DFT results

1. monoclinic CuIn₅Se₈ in C2: r2SCAN+rVV10 ΔHf -0.64 eV per atom
2. monoclinic BaTc₂O₈ in C2/m: r2SCAN ΔHf -1.98 eV per atom
3. BaAg2IrF8 in P2/m: r2SCAN ΔHf -2.14 eV per atom
4. monoclinic PdUS₄ in P2/m: r2SCAN+rVV10 ΔHf -0.94 eV per atom
5. monoclinic Nb₂SeBr₃ in C2/m: r2SCAN+rVV10 ΔHf -1.07 eV per atom
6. Sc3IrGa5 in Amm2: r2SCAN ΔHf -0.74 eV per atom
7. monoclinic TlAcTiS₄ in P2₁/m: r2SCAN+rVV10 ΔHf -1.64 eV per atom
8. tetragonal RbLaNb₂O₇ in P4/mmm: r2SCAN ΔHf -3.09 eV per atom
9. tetragonal YZr₂Al₂ in P4/mbm: r2SCAN ΔHf -0.38 eV per atom
10. rhombohedral BaCd(SeO₄)₂ in R3̄: r2SCAN ΔHf -1.41 eV per atom
11. Sc(H2PO4)3 in R3c: r2SCAN ΔHf -2.04 eV per atom
12. tetragonal TbAu₂Al₂ in P4/nmm: r2SCAN ΔHf -0.79 eV per atom
13. monoclinic NaVCl₄ in C2/c: r2SCAN+U+rVV10 ΔHf -1.66 eV per atom
14. TaPt2Zn2 in Cmmm: r2SCAN ΔHf -0.50 eV per atom
15. monoclinic CsMoP₂O₇ in P2₁/c: r2SCAN+U ΔHf -2.48 eV per atom
16. EuCo8P5 in Pmmn: r2SCAN ΔHf -0.61 eV per atom
17. trigonal Sc₃ZrAl₈ in P3m1: r2SCAN ΔHf -0.54 eV per atom
18. CsCl-type ScMg: r2SCAN ΔHf -0.04 eV per atom
19. trigonal CaCd₂O₃ in P3̄m1: r2SCAN ΔHf -1.92 eV per atom
20. CuS3O9 in Cc: r2SCAN ΔHf -1.14 eV per atom
21. cubic Ba₂YbIrO₆ in Fm3̄m: r2SCAN ΔHf -2.54 eV per atom
22. monoclinic Tl₂V₃Br₈ in C2/m: r2SCAN+U+rVV10 ΔHf -1.08 eV per atom
23. orthorhombic Y₄PtS₂ in Cmcm: r2SCAN ΔHf -1.72 eV per atom
24. rhombohedral CsLi₂LaI₆ in R3̄: r2SCAN+rVV10 ΔHf -1.57 eV per atom